diffusion of the Si self-interstitial along the coincidence interface of Pnma NiSi(010) with Ta-terminated WC-type TaN(0001), 5:19 coincidence cell, rotation angle 7.4°, TaN strained by 3.5% and -3%
functional: PBEsol
remark: the same calculation in r2SCAN missed its lab check; an idealized interface; may depend on the cell's width; the defect's lowest form includes an antisite, and might come apart
segregation energy from the same defect in bulk NiSi (negative if bound): -2.62 eV